We ran r2SCAN ΔSCF on r2SCAN+rVV10 geometries on a surface O atom (bonded to H and Hf, and to Ru of the adsorbate; 0.1 Å above the adsorbate-free surface's top heavy atom) beside the adsorbed product of the step Ru(dmbd)(CO)3 → Ru(dmbd)(CO)2* + CO (dmbd = 2,3-dimethylbutadiene) on hydroxylated monoclinic HfO2(-111), with 2.3 terminal OH and 2.3 bridging OH per nm² (coverage 0.76 per nm²) (remark: its lab check passed, but had no case like this; the product may have lower forms) and found that its O 1s BE (vs. E_vac of the adsorbate-free surface, one-point calibration to experiment) is 536.33 eV, its O 1s chemical shift referenced to the substrate's own O 1s line is 1.13 eV, its O 1s core-level shift excluding final-state screening, relative to the same line of the substrate is 0.46 eV and its final-state (screening) contribution to the O 1s binding energy shift from the substrate line is 0.67 eV.
We ran PBEsol ΔSCF on r2SCAN+rVV10 geometries on a surface O atom (bonded to H and Si, and to Al of the adsorbate; 0.1 Å below the adsorbate-free surface's top heavy atom) beside the adsorbed product of the step O-AlMe2* + N2O → O-AlMe(OMe)* + N2 (earlier: AlMe3 monomer binds at O-H and loses Me as CH4) on hydroxylated α-cristobalite SiO2(101) (single silanols, 4.9 OH/nm²) (coverage = 0.61/nm2) (remark: its lab check passed, but had no case like this; the product may have lower forms) and found that its O 1s BE (vs. E_vac of the adsorbate-free surface, one-point calibration to experiment) is 539.95 eV and its O 1s chemical shift referenced to the substrate's own O 1s line is 2.01 eV.
We ran r2SCAN ΔSCF on r2SCAN+rVV10 geometries on a surface O atom (bonded to H and 3 Zn; level with the adsorbate-free surface's top heavy atom) beside reacted hexafluoroacetylacetone (enol) (split into C5HF6O2 (on Zn) and H (on O)) on wurtzite (B4) ZnO with a bare (10-10) surface (coverage = 0.75/nm2) (remark: its lab check passed, but had no case like this; other products may be lower) and found that its O 1s BE (vs. E_vac of the adsorbate-free surface, one-point calibration to experiment) is 537.71 eV, its O 1s chemical shift referenced to the substrate's own O 1s line is 2.25 eV, its O 1s core-level shift excluding final-state screening, relative to the same line of the substrate is 1.14 eV and its final-state (screening) contribution to the O 1s binding energy shift from the substrate line is 1.11 eV.